DFT results

| compound | space group | case | method | remark | result |
|---|---|---|---|---|---|
| α-Al2O3 | R-3c | Be on Al's site, net spin 1 μB at charge 0 and 0 μB at charge -1 | DFT-HSE06 | from an extrapolated curve; such values missed their lab check | relaxation energy (charge 0, from the geometry of charge -1) 1.22 eV; Huang Rhys factor (charge 0, from the geometry of charge -1) 18 |
| diamond cubic Si | Fd-3m | Ge on Si's site next to interstitial N, net spin 0 μB at charge +1 and 1 μB at charge 0 | DFT-HSE06 | such values missed their lab check | relaxation energy (charge +1, from the geometry of charge 0) 0.19 eV; Huang Rhys factor (charge +1, from the geometry of charge 0) 10; effective phonon energy (charge +1, along the +1/0 configuration coordinate) 18 meV; relaxation energy (charge 0, from the geometry of charge +1) 0.10 eV; Huang Rhys factor (charge 0, from the geometry of charge +1) 4.8; effective phonon energy (charge 0, along the +1/0 configuration coordinate) 22 meV |
| β-silicon nitride | P6$_3$/m | boron–oxygen complex (B$_{\mathrm{Si}}$–O$_{\mathrm{N}}$), N site, CN = 3 (Si), d$_{avg}$ = 1.74 Å, M = 1 μB (q = -1), 0 μB (q = -2), metastable at q = -2 | HISS | one charge is never the lowest (negative U); the pair isn't bound at some charges; such values missed their lab check | relaxation energy (charge -1, from the geometry of charge -2) 1.88 eV; Huang Rhys factor (charge -1, from the geometry of charge -2) 31; effective phonon energy (charge -1, along the -1/-2 configuration coordinate) 57 meV; relaxation energy (charge -2, from the geometry of charge -1) 1.43 eV; Huang Rhys factor (charge -2, from the geometry of charge -1) 20; effective phonon energy (charge -2, along the -1/-2 configuration coordinate) 65 meV |
| 4H-silicon carbide | - | magnesium–fluorine complex (Mg$_{\mathrm{Si}}$–F$_{\mathrm{i}}$), k configuration on the Si sublattice, M(q = 0) = 1 μ_B, M(q = -1) = 0 μ_B | DFT-r2SCAN | such values missed their lab check | relaxation energy (charge 0, from the geometry of charge -1) 0.32 eV; relaxation energy (charge -1, from the geometry of charge 0) 0.42 eV |
| MgO | Fm-3m | vacancy of Mg, net spin 1 μB at charge -1 and 0 μB at charge -2 | HISS | such values missed their lab check | relaxation energy (charge -1, from the geometry of charge -2) 1.34 eV; Huang Rhys factor (charge -1, from the geometry of charge -2) 21; effective phonon energy (charge -1, along the -1/-2 configuration coordinate) 56 meV; relaxation energy (charge -2, from the geometry of charge -1) 1.66 eV; Huang Rhys factor (charge -2, from the geometry of charge -1) 24; effective phonon energy (charge -2, along the -1/-2 configuration coordinate) 64 meV |
| HfSiO$_4$ (hafnium silicate) | I4$_1$/amd | germanium substituting for hafnium, total magnetic moment 1 μB for q = +1 and 0 μB for q = 0 | DFT-HSE06 | from an extrapolated curve; such values missed their lab check | relaxation energy (charge +1, from the geometry of charge 0) 0.90 eV; Huang Rhys factor (charge +1, from the geometry of charge 0) 23 |
| InGaZnO$_4$ (IGZO) | P2/m | lithium–nitrogen complex (Li$_{\mathrm{Zn}}$–N$_{\mathrm{O}}$), cation-ordered model, O sublattice site surrounded by 2 Ga + 2 Zn at 1.99 Å on average, spin moment 1 μB at charge +3 and 2 μB at charge +2, higher-energy local minimum at charge +2 | DFT-r2SCAN | one charge is never the lowest (negative U); such values missed their lab check | relaxation energy (charge +3, from the geometry of charge +2) 1.29 eV; Huang Rhys factor (charge +3, from the geometry of charge +2) 48; effective phonon energy (charge +3, along the +3/+2 configuration coordinate) 23 meV; effective phonon energy (charge +2, along the +3/+2 configuration coordinate) 23 meV |
| HfO2 | Pca21 | W on Hf's site, net spin 1 μB at charge -3 and 0 μB at charge -4 | HISS | such values missed their lab check | relaxation energy (charge -3, from the geometry of charge -4) 1.33 eV; Huang Rhys factor (charge -3, from the geometry of charge -4) 61; effective phonon energy (charge -3, along the -3/-4 configuration coordinate) 18 meV; relaxation energy (charge -4, from the geometry of charge -3) 1.01 eV; Huang Rhys factor (charge -4, from the geometry of charge -3) 48; effective phonon energy (charge -4, along the -3/-4 configuration coordinate) 16 meV |
| A-lanthanum oxide | - | carbon substituting for oxygen, total magnetic moment 1 μB for q = -1 and 0 μB for q = -2 | DD-r2SCAN | such values missed their lab check | relaxation energy (charge -1, from the geometry of charge -2) 0.74 eV; Huang Rhys factor (charge -1, from the geometry of charge -2) 20; effective phonon energy (charge -1, along the -1/-2 configuration coordinate) 28 meV; relaxation energy (charge -2, from the geometry of charge -1) 0.74 eV; Huang Rhys factor (charge -2, from the geometry of charge -1) 20; effective phonon energy (charge -2, along the -1/-2 configuration coordinate) 28 meV |
| HfZrO4 | Pc | interstitial N, net spin 0 μB at charge +1 and 1 μB at charge 0 | DFT-HSE06 | such values missed their lab check | relaxation energy (charge +1, from the geometry of charge 0) 1.77 eV |
| wurtzite aluminum nitride | - | beryllium–vacancy complex (Be$_{\mathrm{Al}}$–V$_{\mathrm{N}}$), total magnetic moment 0 μB for q = 0 and 1 μB for q = -1 | DFT-HSE06 | such values missed their lab check | relaxation energy (charge 0, from the geometry of charge -1) 0.83 eV; Huang Rhys factor (charge 0, from the geometry of charge -1) 15; effective phonon energy (charge 0, along the 0/-1 configuration coordinate) 47 meV; relaxation energy (charge -1, from the geometry of charge 0) 0.79 eV; Huang Rhys factor (charge -1, from the geometry of charge 0) 14; effective phonon energy (charge -1, along the 0/-1 configuration coordinate) 48 meV |
| zinc-blende SiGe | F-43m | Cu on Si's site, an ordered alloy, net spin 1 μB at charge -2 and 0 μB at charge -3 | DD-r2SCAN | such values missed their lab check | relaxation energy (charge -2, from the geometry of charge -3) 0.10 eV; Huang Rhys factor (charge -2, from the geometry of charge -3) 6.9; effective phonon energy (charge -2, along the -2/-3 configuration coordinate) 15 meV; relaxation energy (charge -3, from the geometry of charge -2) 0.10 eV; Huang Rhys factor (charge -3, from the geometry of charge -2) 7.0; effective phonon energy (charge -3, along the -2/-3 configuration coordinate) 15 meV |